Simulation summary

## spinel tin nitride
DFT-PBEsol results
remark: without LO-TO splitting
top zone-centre optical mode: 717 1/cm